Q: What does GGA-PBEsol give for SrCuCo2F8 (Cmmm, no. 65)?
A: The mean atomic volume is 13.2 A^3/atom.